bixbyite In₂O₃, Y substitutional on In, charge +1, spin 1/2, on the In site with 6 O at a mean 2.19 Å, about C2 symmetry, nucleus: In with 6 O at 2.12 to 2.26 Å, 2.26 Å from the atom with the most spin, mean of 2 alike / DFT-HSE06 / C_Q(¹¹⁵In) 167 MHz / asymmetry parameter η 0.47 / net unpaired spin inside the atomic Voronoi polyhedron -0.004 electrons / s-orbital spin population in the atom's PAW sphere -0.002 electrons / atomic p spin population ρ_p (PAW sphere) -0.003 electrons
InGaZnO₄ (space group P2/m, No. 10), N substitutional on O neighboring a N substitutional on O, Ga and Zn ordered in rows, charge +3, spin 1/2, on the O site with 2 Ga and 2 Zn at a mean 1.99 Å and the O site with 1 Ga and 3 In at a mean 2.15 Å, about Cs symmetry, nucleus: In with 6 O at 2.10 to 2.40 Å and 1 N at 2.35 Å, 2.35 Å from the atom with the most spin / r2SCAN on HSE06 geometries / C_Q(¹¹⁵In) 152 MHz / net unpaired spin inside the atomic Voronoi polyhedron 0.023 electrons